compound  case  theory  remark  log10 k_des(200 °C) in s⁻¹  log10 k_des(300 °C) in s⁻¹  log10 k_des(400 °C) in s⁻¹
AlH2I adsorbed on θ-CuAl2(101) (Al/Cu-terminated)  -  detailed balance with unit sticking on RPBE//rev-vdW-DF2  the same calculation in rev-vdW-DF2 missed its lab check on binding energies  6.4  8.2  9.5
SiF2* on Si-terminated HfSi(210) (cell axes b < c < a)  -  detailed balance with unit sticking on RPBE//rev-vdW-DF2  the same calculation in rev-vdW-DF2 missed its lab check on binding energies  3.4  5.7  7.3
Ru(C6H6)(chd) adsorbed on Al/Ru-terminated RuAl(110)  chd: 1,3-cyclohexadiene  detailed balance with unit sticking on r²SCAN+rVV10//rev-vdW-DF2  the same calculation in rev-vdW-DF2 missed its lab check on binding energies; the slab's lower magnetic state isn't used  4.3  6.5  8.1
EtCpH adsorbed on Al-terminated Ni2Al3(10-11)  EtCpH: 1-ethylcyclopentadiene  detailed balance with unit sticking on RPBE//rev-vdW-DF2  the same calculation in rev-vdW-DF2 missed its lab check on binding energies  11.3  12.6  13.5
adsorbed SiCl2F2 on Si/Ti-terminated Ti5Si3(0001)  -  detailed balance with unit sticking on r²SCAN+rVV10//rev-vdW-DF2  the same calculation in rev-vdW-DF2 missed its lab check on binding energies; run without spin, with rev-vdW-DF2's change with spin added; the program warned about an electronic state  -6.4  -2.4  0.4
Ir(CH2CHCHCH2)Cp adsorbed on Ir(100)  -  detailed balance with unit sticking on optB88-vdW//rev-vdW-DF2  the same calculation in rev-vdW-DF2 missed its lab check on binding energies  2.1  4.7  6.5
surface-bound CH2CHCHCH2 on (10-11)-oriented hexagonal MoSi2 with silicon termination  -  detailed balance with unit sticking on r²SCAN+rVV10//rev-vdW-DF2  the same calculation in rev-vdW-DF2 missed its lab check on binding energies  0.1  3.2  5.4
atomic F adsorbed on Al-terminated NiAl(100)  -  detailed balance with unit sticking on rev-vdW-DF2  this method missed its lab check on binding energies  -49.4  -38.3  -30.5
ring adsorbate cyclo[CH2CH2CHCHCHCHCHCH] on η2-CuAl(001) (Al/Cu-terminated, b < c < a)  -  detailed balance with unit sticking on optB88-vdW//rev-vdW-DF2  the same calculation in rev-vdW-DF2 missed its lab check on binding energies  -10.8  -5.7  -2.1
adsorbed CH2CHNCCH2 on Co/Si-terminated CoSi2(110)  -  detailed balance with unit sticking on rev-vdW-DF2  this method missed its lab check on binding energies; the surface itself rearranges  -10.4  -5.0  -1.2
AlBr2Cl/D0_23-ZrAl3(110) (Al-terminated)  -  detailed balance with unit sticking on r²SCAN+rVV10//rev-vdW-DF2  the same calculation in rev-vdW-DF2 missed its lab check on binding energies  -7.6  -3.3  -0.4
adsorbed C2H4 on Hf/N-terminated HfN(100)  -  detailed balance with unit sticking on rev-vdW-DF2  this method missed its lab check on binding energies  5.9  7.7  8.9